When HfGe2 (Cmcm) is measured, the superconducting temperature is 2.2 K. Calculations on HfGe2 (Cmcm) with anisotropic Eliashberg theory in r2SCAN yield a superconducting temperature by anisotropic Eliashberg theory in r2SCAN of 0.0 K.